Simulation summary

- FeMn$_3$Nb$_4$ (space group Pmmm), +1.6% biaxial strain in the (010) plane: TM density of electronic states g(E) within roughly 0.2 eV on either side of the Fermi level 0.591 states/eV per atom, spin polarization ratio near the Fermi energy 44.85 %, highest spin moment of any atom 1.089 μ_B
- Al$_5$Cu$_4$Ni (space group P4/mmm): HSE density of electronic states g(E) within roughly 0.2 eV on either side of the Fermi level 0.191 states/eV per atom
- Sb$_4$Ti$_3$ (space group I4/mmm): r²SCAN density of electronic states g(E) within roughly 0.2 eV on either side of the Fermi level 0.638 states/eV per atom
- Cu$_7$Ni$_2$ (space group Immm): HSE density of electronic states g(E) within roughly 0.2 eV on either side of the Fermi level 0.360 states/eV per atom
- B$_4$SrV (space group P6/mmm), on the lattice of SrTiB4: GGA-PBEsol density of electronic states g(E) within roughly 0.2 eV on either side of the Fermi level 0.408 states/eV per atom
- corundum-type V2O3 (space group R-3c), +2.25% shear strain between [0001] and [11-20]: optB88-vdW density of electronic states g(E) within roughly 0.2 eV on either side of the Fermi level 0.880 states/eV per atom, spin polarization ratio near the Fermi energy 67.59 %, highest spin moment of any atom 1.810 μ_B [experimental value: unstrained V2O3 (R-3c): ordered moment 1.2 μB (for V)]
- Al$_4$Co$_2$NiPt (space group Pmm2): HISS density of electronic states g(E) within roughly 0.2 eV on either side of the Fermi level 0.199 states/eV per atom, spin polarization ratio near the Fermi energy 2.65 %, highest spin moment of any atom 1.429 μ_B
- CdSiAsN (space group I212121): BEEF-vdW density of electronic states g(E) within roughly 0.2 eV on either side of the Fermi level 0.038 states/eV per atom
- Fe2In (space group P-3m1): rMGGAC density of electronic states g(E) within roughly 0.2 eV on either side of the Fermi level 0.362 states/eV per atom, average Fermi velocity 6.307 10⁵ m/s, spin polarization ratio near the Fermi energy -14.05 %, highest spin moment of any atom 2.778 μ_B
- ordered Ge$_{0.5}$Si$_{3.5}$C (space group Cm): GGA-PBEsol density of electronic states g(E) within roughly 0.2 eV on either side of the Fermi level 0.076 states/eV per atom
- Au$_6$InSr$_2$ (space group Fm$\bar{3}$m), at 1.5 GPa: r²SCAN-L density of electronic states g(E) within roughly 0.2 eV on either side of the Fermi level 0.237 states/eV per atom
- Ca$_2$Pb$_4$PdPt (space group Amm2), on the lattice of Ba2PtPdPb4: MS1 density of electronic states g(E) within roughly 0.2 eV on either side of the Fermi level 0.440 states/eV per atom